Computed values

| formula | space group | system | method | result |
|---|---|---|---|---|
| InNTi₂ MAX phase | - | - | r2SCAN | E_form of the lowest-energy stoichiometric antisite pair 3.62 eV |
| Al₇InLu₈O₂₄ | P1̄ | - | r2SCAN | shear modulus G 114 GPa; modulus of elasticity 290 GPa |
| Al₇CuGeP₈S₈Zn₇ | R3m | - | r2SCANh | theoretical direct band gap 1.60 eV; bandgap calculated with spin–orbit coupling (SOC) 1.60 eV; ΔE vs. competing phases 18 meV atom⁻¹ |
| Cd₁₆OTe₃₁Zn₁₆ | Cmm2 | - | HSEsol | net spin moment 0.0 μB/atom |
| CrMg₂₄O₃₀V₅ | C2/m | - | r2SCAN+U | maximum magnetic moment on an individual atom 3.11 μB; saturation magnetization 0.00 T; energetic preference for ferromagnetism over the lowest-lying alternative ordering -39 meV per magnetic atom |
| H₄MnO₅P₂ | Cc | - | r2SCAN+U+rVV10 | maximum magnetic moment on an individual atom 4.21 μB; saturation magnetization 0.00 T; energetic preference for ferromagnetism over the lowest-lying alternative ordering -2 meV per magnetic atom |
| Zn2SiS4 | C2221 | - | r2SCAN | crystallographic density Dx 3.26 g/cc; E_coh 3.60 eV/atom |
| BaCeGd11Cu3O24 | P1 | (01-1) surface | r2SCAN | surface energy γ 0.8 J m⁻² |